Simulation summary

Task: estimate the PBEsol with Hubbard-I f levels result for Li2PrAlO4 (I-42m) (remark: probably, if the other bands' is wider than in PBEsol).
Answer: DFT+Hubbard-I bandgap, when zero or bounded by a 4f state 5.4 eV